DFT results

Crystal & Symmetry & Case & Functional & Remark & Total spin moment m_s of the cell [μ_B] & Largest atomic spin magnetic moment [μ_B] \\
\hline
germanium nitride (Ge3N4) & I-43d, cubic & C_N center, 12.5% C & PBE & doubtful: the moment doesn't fit the electron count, so bands are partly filled on this k-mesh & 0.667 & 0.255 \\